Simulation summary

With harmonic transition-state theory on rev-vdW-DF2, we obtain for the reaction Rh(acac)(CO)2* → Rh(CH3C(O)CHC(CH2)O)(CO)2* + H* on Rh(211) precovered with 7.9 NH per nm² (1.78 nm² cell, acac: acetylacetonate) (remark: this method missed its lab check on clean surfaces' barriers; may be too fast, as any rise to the separated fragments isn't counted) a log10 of the forward rate constant in s⁻¹ at 200 °C of -1.9, a log10 of the forward rate constant in s⁻¹ at 300 °C of 0.5, a log10 of the forward rate constant in s⁻¹ at 400 °C of 2.2 and a log10 of the probability of reaction per impinging gas molecule at 300 °C, provided the layer does not block it of -2.4.